DFT results

We ran PBEsol on layered hexagonal MgMoN2 (+4.5% biaxial strain in the (10-10) plane, other dimensions held) and found that its energy relative to the unstrained cell is 68.09 meV/atom and its mean in-plane stress, positive in tension is 22.75 GPa.
We ran r2SCAN on SiO2 [P6322] (+2.4% uniaxial strain along [0001]) and found that its energy relative to the unstrained cell is 6.425 meV/atom and its uniaxial stress, positive in tension is 5.557 GPa.
We ran r2SCAN on MgCd2HgS4 [I-42m] (-1% biaxial strain in the (001) plane) and found that its energy relative to the unstrained cell is 0.743 meV/atom and its mean in-plane stress, positive in tension is -0.485 GPa.
When Fe2CrCSn [P4/mmm] (-3% uniaxial strain along [001]) is calculated with HSE06 (remark: doubtful), the energy relative to the unstrained cell is 7.128 meV/atom and the uniaxial stress, positive in tension is -5.748 GPa.
We ran PET-OMat-S (machine-learned potential) on wurtzite ZnS [P63mc] (+4.5% shear strain between [0001] and [11-20]) and found that its energy relative to the unstrained cell is 3.820 meV/atom and its shear stress is 1.331 GPa.
We ran WC on GeSi2 [P-3m1] (-1.5% biaxial strain in the (0001) plane) and found that its energy relative to the unstrained cell is 6.244 meV/atom and its mean in-plane stress, positive in tension is -3.223 GPa.
When InFeB2O6 [R-3] (+2% uniaxial strain along [11-20], other dimensions held) is calculated with MACE-MPA-0 (machine-learned potential) (remark: not the ground state), the energy relative to the unstrained cell is 3.847 meV/atom and the uniaxial stress, positive in tension is 6.008 GPa.
We ran PET-OMAD-S+D3(BJ) (machine-learned potential) on WZ gallium arsenide (+1.5% biaxial strain in the (11-20) plane) and found that its energy relative to the unstrained cell is 4.445 meV/atom and its mean in-plane stress, positive in tension is 2.113 GPa.
When WSTe [R3m] (-1% biaxial strain in the (0001) plane) is calculated with rVV10, the energy relative to the unstrained cell is 2.747 meV/atom and the mean in-plane stress, positive in tension is -1.989 GPa.
When BiSbV2O8 [P2] (+4.5% biaxial strain in the (100) plane) is calculated with PET-OMat-S (machine-learned potential), the energy relative to the unstrained cell is 6.526 meV/atom and the mean in-plane stress, positive in tension is 1.093 GPa.
We ran LDA on Al5P2As3 [I-4m2] (-2% biaxial strain in the (110) plane) and found that its energy relative to the unstrained cell is 6.803 meV/atom and its mean in-plane stress, positive in tension is -2.609 GPa.
We ran r2SCAN on NaLiTeO4 [I-4] (+2.4% uniaxial strain along [110]) and found that its energy relative to the unstrained cell is 0.618 meV/atom and its uniaxial stress, positive in tension is 0.529 GPa.
We ran PBEsol on InGa2P3 [I-4m2] (-1.2% biaxial strain in the (001) plane) and found that its energy relative to the unstrained cell is 2.511 meV/atom and its mean in-plane stress, positive in tension is -1.492 GPa.
When Ba2SrW2O9 [R-3m] (+3.38% shear strain between [1-100] and [0001]) is calculated with BLYP, the energy relative to the unstrained cell is 2.182 meV/atom and the shear stress is 1.416 GPa.
We ran AM05 on Mg2Cd2HgTe5 [R3m] (-2.4% biaxial strain in the (0001) plane) and found that its energy relative to the unstrained cell is 8.895 meV/atom and its mean in-plane stress, positive in tension is -1.731 GPa.
We ran r2SCAN on SnPbGe3Si3 [Pm] (-1.6% biaxial strain in the (001) plane) and found that its energy relative to the unstrained cell is 6.252 meV/atom and its mean in-plane stress, positive in tension is -2.581 GPa.
We ran r2SCAN on wurtzite cadmium selenide (-1% biaxial strain in the (11-20) plane) and found that its energy relative to the unstrained cell is 1.414 meV/atom and its mean in-plane stress, positive in tension is -0.658 GPa.
We ran SevenNet-l3i5 (machine-learned potential) on BaCuAlSi2 [I-4m2] (+1.6% uniaxial strain along [001], other dimensions held) and found that its energy relative to the unstrained cell is 1.684 meV/atom and its uniaxial stress, positive in tension is 1.646 GPa.
We ran MACE-MPA-0 (machine-learned potential) on Cu2ZnGeTe4 [I-42m] (-4.5% uniaxial strain along [110], other dimensions held) and found that its energy relative to the unstrained cell is 13.55 meV/atom and its uniaxial stress, positive in tension is -3.469 GPa.
We ran rigid-ion Morse (force field) on GeSiO4 [I41md] (-1% uniaxial strain along [110]) and found that its energy relative to the unstrained cell is 0.969 meV/atom and its uniaxial stress, positive in tension is -3.509 GPa.
When Lu2PdAg [P4/mmm] (+0.5% uniaxial strain along [110]) is calculated with r2SCAN, the energy relative to the unstrained cell is 0.159 meV/atom and the uniaxial stress, positive in tension is 0.516 GPa.
When ordered Mg0.5Cd0.5O [R3m] (+2.4% biaxial strain in the (0001) plane) is calculated with PBEsol, the energy relative to the unstrained cell is 7.696 meV/atom and the mean in-plane stress, positive in tension is 3.748 GPa.
When tetragonal perovskite barium titanate (-0.8% biaxial strain in the (110) plane) is calculated with SOGGA, the energy relative to the unstrained cell is 1.688 meV/atom and the mean in-plane stress, positive in tension is -2.418 GPa.
We ran PET-OMAD-S (machine-learned potential) on Ag2B2TeS2Se [C2] (+3.6% biaxial strain in the (001) plane) and found that its energy relative to the unstrained cell is 13.20 meV/atom and its mean in-plane stress, positive in tension is 3.017 GPa.
We ran PET-OMat-S (machine-learned potential) on CoPt3 [C2/m] (+1.2% biaxial strain in the (001) plane) and found that its energy relative to the unstrained cell is 3.839 meV/atom and its mean in-plane stress, positive in tension is 3.450 GPa.
We ran r2SCAN on scheelite-type lutetium orthovanadate (+2.4% biaxial strain in the (110) plane) and found that its energy relative to the unstrained cell is 9.916 meV/atom and its mean in-plane stress, positive in tension is 5.777 GPa.
When Zn3SSe2 [I-4m2] (+1.6% biaxial strain in the (001) plane) is calculated with Stillinger-Weber (force field), the energy relative to the unstrained cell is 3.359 meV/atom and the mean in-plane stress, positive in tension is 1.517 GPa.
We ran EAM (force field) on Heusler TiCo2Al (+3.6% biaxial strain in the (001) plane, other dimensions held) and found that its energy relative to the unstrained cell is 21.18 meV/atom and its mean in-plane stress, positive in tension is 6.015 GPa.
When anhydrite (calcium sulfate) (+1.6% uniaxial strain along [100]) is calculated with PET-OMat-S (machine-learned potential), the energy relative to the unstrained cell is 0.975 meV/atom and the uniaxial stress, positive in tension is 1.446 GPa.
We ran r2SCAN on Mg5SSeTe3 [R3m] (+0.8% uniaxial strain along [0001]) and found that its energy relative to the unstrained cell is 0.355 meV/atom and its uniaxial stress, positive in tension is 0.479 GPa.
When YHBr2 [P63/mmc] (-2.4% biaxial strain in the (0001) plane) is calculated with rVV10, the energy relative to the unstrained cell is 9.973 meV/atom and the mean in-plane stress, positive in tension is -3.108 GPa.
We ran PET-OMat-S (machine-learned potential) on Sn2Ge3SiN8 [R3m] (-1.5% uniaxial strain along [0001]) and found that its energy relative to the unstrained cell is 3.086 meV/atom and its uniaxial stress, positive in tension is -5.942 GPa.